Calculated properties

Q: What does rev-vdW-DF2 give for the reaction Ru(Me-amd)(CO)2* → Ru(Me-amd)(CO)* + CO* on Ru(10-15) (Me-amd: N,N'-dimethylacetamidinate) (remark: this method missed its lab check)?
A: The activation energy from the adsorbed reactant is 0.08 eV.

Task: estimate the optB88-vdW//rev-vdW-DF2 result for Al(N(CH3)2)* → Al* + N(CH3)2* on the Mo(111) surface (remark: the same calculation in rev-vdW-DF2 missed its lab check).
Answer: activation energy from the adsorbed reactant 0.41 eV

Task: estimate the r2SCAN+rVV10//rev-vdW-DF2 result for the bond scission of adsorbed C2H5 that gives C2H4* and H* on rhodium (111) (remark: the same calculation in rev-vdW-DF2 missed its lab check; the slab's lower magnetic state isn't used).
Answer: activation energy from the adsorbed reactant 0.32 eV